Simulation summary

1. In-Ga-Zn oxide (amorphous, 1:3:2 metal atomic ratio), H atom (neighbours In at 1.80 Å (which has 4 O), Zn at 2.13 Å (4 O); nearest O at 2.49 and 2.62 Å) at an O vacancy with one H 2.4 Å away (charge 0; as H on metal; the missing O was bonded to 2 In, 1 Ga and 1 Zn; the metals nearest to the vacant site are In at 2.0 Å, In at 2.1 Å, Ga at 2.2 Å, Zn at 2.5 Å and Zn at 3.6 Å): LAK on r²SCAN geometries (remark: not checked against measurements; a learned potential made the glass; this form is never the stable one in HSE06) one-third of the trace of the ¹H hyperfine tensor 28 MHz, smallest-magnitude principal value of the ¹H hyperfine tensor 25.0 MHz, ¹H hyperfine coupling tensor principal component (intermediate in magnitude) 25.8 MHz, principal hyperfine parameter Aii of ¹H (largest in magnitude) 33.2 MHz
2. amorphous InGaZnO₄ (a-InGaZnO₄), H that isn't a hydroxyl's at an O vacancy holding one H (charge 0; with one electron trapped on metals): DFT-r2SCAN (remark: not checked against measurements; a learned potential made the glass; such forms are almost never the stable ones; most sites may ionize in a larger cell; some sites aren't minima in HSE06; some sites ionize in HSE06; some sites have a separate and much higher structure than the next lower charge's) ¹H isotropic hfc, mean over 3 sites where it bonds to 2 In 81 MHz, isotropic ¹H hyperfine coupling, mean over the 3 sites where it's bonded to 1 In and 1 Ga 80 MHz, isotropic ¹H hyperfine coupling, mean over the 6 sites where it's bonded to 1 In and 1 Zn 60 MHz, ¹H isotropic hfc, mean over 6 sites where it bonds to 2 Zn 66 MHz